Compound & Space group & Case & Functional & Remark & Electron affinity [eV] \\
\hline
Na$_4$InBr$_5$(001) slab & I4/m & film thickness 12.2 Å & N12 & - & 1.5 \\
half-Heusler LiZnAs & F-43m & (110) surface, 16.6 Å film & DFT-HSE06 & - & 2.8 \\
Bi2Sb2Se3Te3 & P2/m & sheet, 2 layers & rVV10 & - & 5.1 \\
Hg$_4$ZnS$_5$(100) slab & I$\bar{4}$m2 & film thickness 8.1 Å & DFT-HSE06 & - & 4.3 \\
TiS$_2$I$_2$ & - & freestanding sheet & HISS & - & 4.6 \\
CoOsF6 & R-3 & (11-20) surface, 5.2 Å film & DFT-HSE06 & - & 5.9 \\
KAg2SbSe4 & I-42m & (100) surface, 17.5 Å film & DFT-r2SCAN & - & 4.2 \\
Na3CoO2 & P42/mnm & (100) surface, 4.6 Å film & HISS & - & 1.2 \\
Cs$_3$K$_2$AgSb$_2$(11$\bar{2}$0) slab & R$\bar{3}$m & film thickness 9.3 Å & DFT-r2SCAN & - & 2.1 \\
SrPbSe$_2$(110) slab & P4/mmm & film thickness 15.4 Å & DFT-r2SCAN & - & 3.1 \\
elpasolite Rb$_2$NaCrF$_6$(110) slab & - & film thickness 8.9 Å & DFT-r2SCAN & - & 2.4 \\
Nb$_3$SBr$_7$ & P3m1 & freestanding sheet, 1 monolayer & rVV10 & doubtful & 5.2 \\
ScAlO3 perovskite & Pnma & (100) surface, 10.4 Å film & mBEEF & - & 3.2 \\
MgLa$_2$HfO$_6$ & - & (11$\bar{2}$0)-oriented slab, thickness of about 11 Å, with substitution of the outermost O by S & DFT-HSE06 & - & 3.5 \\
Sb$_2$AsSe$_2$ & C2/m & freestanding sheet, 1 monolayer & PBEsol+D3(BJ) & - & 3.4 \\
SrAuP(11$\bar{2}$0) slab & P$\bar{6}$m2 & film thickness 4.3 Å & DFT-HSE06 & - & 2.5 \\
GeSbTe$_3$ & R$\bar{3}$ & freestanding sheet, 1 monolayer & rVV10 & - & 4.5 \\
In$_2$PAs(010) slab & Cm & film thickness 4.2 Å & DFT (LDA) & - & 3.7 \\
HgZn$_4$SeTe$_4$(11$\bar{2}$0) slab & R3m & film thickness 6.4 Å & DFT-PBEsol & - & 3.7 \\
Mg$_2$Sn$_2$GeO$_8$(100) slab & C2/m & film thickness 10.0 Å & DFT-PBEsol & - & 4.3 \\
Ga$_2$Al$_2$BAs$_5$(11$\bar{2}$0) slab & R3m & film thickness 7.8 Å & DFT-r2SCAN & - & 4.1 \\
Sr2GaSbP & P21/m & (010) surface, 8.8 Å film & DFT-r2SCAN & - & 3.1 \\
Ga$_5$PSb$_4$(010) slab & Imm2 & film thickness 10.6 Å & DFT-HSE06 & - & 3.8 \\
PbAt$_2$ & P6$_3$mc & freestanding sheet, 2 ML & HISS+SOC & - & 4.5 \\